DFT results

Task: estimate the DFT (PBEsol) result for the (11-20) surface of Ti4CP2N (P-3m1) (4.7 Å film).
Answer: work function 4.1 eV

Q: What does r2SCAN meta-GGA give for the (100) facet of triiron aluminide (Fe₃Al) (#139) (t_film = 4.0 Å)?
A: The work function is 4.7 eV.

Task: estimate the r2SCAN meta-GGA result for the (100) surface of Sr2MgRhO6 (I4/m) (11.0 Å film) (remark: not the ground state).
Answer: work function 5.2 eV

Task: estimate the DFT-LDA result for a two-dimensional structure of titanium diselenide (TiSe₂) (#166) (N = 2 layers) (remark: doubtful).
Answer: work function 5.6 eV

Q: What does HSE06 hybrid DFT give for a slab model of the (110) surface of Pd₄AuCu (approx. thickness 12 Å, Cd instead of the outermost Au)?
A: The work function is 4.8 eV.

Task: estimate the r²SCAN+SOC result for the (100) Ba₂Sr₆Ca surface (#12) (t_film = 18.7 Å).
Answer: work function 2.5 eV

Q: What does DFT (PBEsol) give for the (001) Y₃Cu₂Zn₄ surface (#12) (t_film = 22.7 Å)?
A: The work function is 3.2 eV.

Q: What does optB88-vdW give for the (101) WCo₃Al₂ surface (#123) (t_film = 10.5 Å)?
A: The work function is 4.2 eV.

Q: What does BEEF-vdW give for the (100) ScNb₂Si₂ surface (#127) (t_film = 10.3 Å)?
A: The work function is 4.1 eV.

Task: estimate the r2SCAN meta-GGA result for the (100) surface of SrMgAg (P4/nmm) (9.1 Å film).
Answer: work function 3.0 eV

Q: What does HSE06 hybrid DFT give for the (010) surface of TiCoNi4Al4 (Cm) (6.1 Å film)?
A: The work function is 4.8 eV.

Q: What does WC give for a neutral V vacancy in a sheet of TiV2Se6 (27-atom cell)?
A: The work function is 5.6 eV.